Computed values

Q: What does HSE06 give for KGeTe<sub>3</sub>(001) surface [P-1] (6.5 Å thick)?
A: The theoretical minimum vertical band gap is 0.733 eV.

Q: What does HISS give for Cu<sub>2</sub>SnSSe<sub>2</sub>(110) surface [Cmc2<sub>1</sub>] (5.9 Å thick)?
A: The theoretical minimum vertical band gap is 1.817 eV.

Task: estimate the HISS result for SnAu<sub>2</sub>F<sub>8</sub> [P-1].
Answer: theoretical minimum vertical band gap 3.798 eV

Task: estimate the PBEsol result for CsKS(100) surface [P4/nmm] (10.1 Å thick).
Answer: theoretical minimum vertical band gap 1.886 eV

Task: estimate the HISS result for Ga<sub>3</sub>Al<sub>2</sub>Sb<sub>5</sub>(100) surface [C2] (9.7 Å thick).
Answer: theoretical minimum vertical band gap 1.219 eV
In the lab, Al0.4Ga0.6Sb (alloy, F-43m) shows a band gap of 1.16 eV (300 K, cast ingot, p-type 8.6e17 to 2.8e18 cm-3, optical).

Task: estimate the HISS+SOC result for a sheet of AsSe<sub>2</sub> [C2/m] (1-layer slab).
Answer: theoretical minimum vertical band gap 2.380 eV

Task: estimate the HSE06 result for Li4SrBi2 [R-3m].
Answer: theoretical minimum vertical band gap 1.398 eV

Q: What does TASK give for CdHgS<sub>2</sub>(110) surface [I-42d] (4.1 Å thick)?
A: The theoretical minimum vertical band gap is 2.592 eV.